First-principles data

vacuum-separated HfO2 (-101) slab containing 8 cation layers and constructed from the monoclinic structure (space group P21/c), 2 H2O adsorbed on each surface per 35 Å² cell by one-shot HSE06 on r²SCAN+rVV10 orbitals and geometries (remark: not checked against measurements; sensitive to the arrangement of H; the k-mesh can miss a band edge) → ionisation potential averaged over the two faces 7.30 eV, mean of the top- and bottom-surface EAs 1.44 eV, calculated band-gap energy (counting any surface states) 5.86 eV
a free-standing (-111) film of 3 cation layers cut from monoclinic (P21/c) Hf0.5Zr0.5O2, Hf and Zr in alternate planes, bare by r²SCAN+rVV10 (remark: the same calculation in HSE06 missed its lab check; the k-mesh can miss a band edge) → depth of the bulk valence band maximum below the average of the two surface vacuum levels 7.21 eV
unsupported 7-cation-layer (100) slab cleaved from ferroelectric o-ZrO2 (Pca21), polar axis along c, clean surfaces by one-shot HSE06 on r²SCAN+rVV10 orbitals and geometries (remark: this method missed its lab check; the k-mesh can miss a band edge) → depth of the bulk valence band maximum below the average of the two surface vacuum levels 8.54 eV